DFT results

(NH4)2PaF7 (10-1) surface (No. 14), F-terminated, with F beneath; r2SCAN+rVV10; surface energy: 0.31 J/m²
BaAl4Sb2O12 (I4/m), (100) surface, ending in half a plane of Ba over 2 O; DFT-r2SCAN; surface energy: 1.43 J/m²
Heusler Pd2TiSn (100) surface, terminated by a half-occupied layer of Pd, with TiSn beneath; DFT-r2SCAN; surface energy: 1.64 J/m²
YScCu (001) surface (No. 62), Y-terminated, with Cu beneath; DFT-r2SCAN; surface energy: 1.35 J/m²
YTaO4 (P21/c), (11-1) surface, ending in O over O and O; DFT-r2SCAN; surface energy: 0.86 J/m²
Cu2SiSe3 (110) surface (No. 36), CuSiSe2-terminated, with Cu2Se2 beneath; DFT-r2SCAN; surface energy: 0.33 J/m²
Sb2Se3 (201) surface (No. 12), Se-terminated, with Se and Sb beneath; r2SCAN+rVV10; surface energy: 0.26 J/m²
Sn2P2Se6 (P21/c), (010) surface, ending in Se over half a plane of Se and Sn; r2SCAN+rVV10; surface energy: 0.26 J/m²
Ba3In4Sn4 (121) surface (No. 71), In-terminated, with Sn beneath; DFT-r2SCAN; surface energy: 0.41 J/m²
CrVMoO7 (010) surface (No. 2), O-terminated, with CrO2 beneath; r2SCAN+U; surface energy: 0.38 J/m²
ZnAs2 (P21/c), (001) surface, ending in 2 As over ZnAs; DFT-r2SCAN; surface energy: 0.66 J/m²
SnSiS3 (110) surface (No. 14), Sn-terminated, with 3 S beneath; r2SCAN+rVV10; surface energy: 0.26 J/m²